Computed values

| formula | space group | system | functional | remark | result |
|---|---|---|---|---|---|
| m-zirconium(IV) oxide | - | Hf-Ta pair (Hf_{Zr}–Ta_{Zr}), charge 0, spin 1/2, about C1 symmetry, nucleus: Zr with 7 O at 2.05 to 2.29 Å, 3.44 Å from the atom with the most spin | r2SCAN on HSE06 geometries | - | Voronoi atomic spin population ρ 0.017 electrons |
| monoclinic hafnium(IV) oxide | P2_1/c, monoclinic | Ca-Cu pair (Ca_{Hf}–Cu_{i}), charge 0, spin 1/2, about C1 symmetry, nucleus: Hf with 7 O at 2.05 to 2.22 Å and 1 Cu at 2.58 Å, 2.58 Å from the atom with the most spin | PBEsol on HSE06 geometries | - | Voronoi atomic spin population ρ -0.004 electrons |
| hafnium(IV) silicate | I4_1/amd, tetragonal | N-Si pair (N_{O}–Si_{Hf}), charge 0, spin 1/2, about Cs symmetry, nucleus: Hf with 7 O at 2.11 to 2.25 Å and 1 N at 2.41 Å, 2.41 Å from the atom with the most spin | HSE06 | - | Voronoi atomic spin population ρ -0.010 electrons; Np↑ − Np↓ in the atom's PAW sphere -0.001 electrons; d-projected spin magnetization within the atom's PAW sphere -0.010 electrons |
| alpha-aluminum(III) oxide | R-3c, rhombohedral | C-Cu pair (C_{O}–Cu_{i}), charge 0, spin 1/2, about C1 symmetry, nucleus: Cu with 1 C at 1.91 Å, 5 O at 2.04 to 2.10 Å and 2 Al at 2.21 to 2.23 Å, part of the defect and with the most spin | r2SCAN on HSE06 geometries | - | Voronoi atomic spin population ρ 0.389 electrons |
| rutile SnO2 | P42/mnm | Cd on Sn's site, charge -1, spin 1/2, about C2h symmetry, nucleus: Sn with 6 O at 1.99 to 2.08 Å, 2.04 Å from the atom with the most spin, mean of 2 alike | HSE06 | - | Voronoi atomic spin population ρ -0.003 electrons; s-orbital spin population in the atom's PAW sphere -0.004 electrons; Np↑ − Np↓ in the atom's PAW sphere -0.002 electrons; d-projected spin magnetization within the atom's PAW sphere 0.001 electrons |
| bixbyite In2O3 | Ia-3 | Hf on In's site next to interstitial O, charge 0, spin 1/2, on the In site with 6 O at a mean 2.19 Å, about C1 symmetry, nucleus: In with 6 O at 2.12 to 2.27 Å, 2.58 Å from the atom with the most spin | r2SCAN on HSE06 geometries | this charge is never the stable one | Voronoi atomic spin population ρ 0.002 electrons |
| indium gallium zinc oxide | P2/m, monoclinic | N-N pair (N_{O}–N_{O}), Ga and Zn ordered in rows, charge +1, spin 1/2, on the O site with 2 Ga and 2 Zn at a mean 1.99 Å and the O site with 2 Ga and 2 Zn at a mean 1.99 Å, about C2h symmetry, nucleus: Ga with 5 O at 1.88 to 2.16 Å, 3.55 Å from the atom with the most spin, mean of 4 alike | PBEsol on HSE06 geometries | - | Voronoi atomic spin population ρ 0.000 electrons |
| 4H-carborundum | P6_3mc, hexagonal | pair made of F at the C position and vanadium at the Si position, 4H polytype, charge -1, spin 3/2, on the hexagonal site of Si and the quasi-cubic site of C, about Cs symmetry, nucleus: Si with 3 C at 1.86 to 1.93 Å, 2.77 Å from the atom with the most spin, mean of 2 alike | DD-PBE0 on HSE06 geometries | - | Voronoi atomic spin population ρ 0.136 electrons |